Computed values

monoclinic P21/c HfO2 with 6.25% cation-site Lu doping and 1.56% of O sites vacant for charge compensation, lattice-matched to the polar phase's (001) plane under -2% biaxial strain, own minimum-energy orientation, cation disorder from a single Hf30Lu2O63 SQS by r2SCAN+rVV10 -> mean qB(Lu) 2.19 e, mean qB(Hf) 2.71 e, mean qB(O) -1.36 e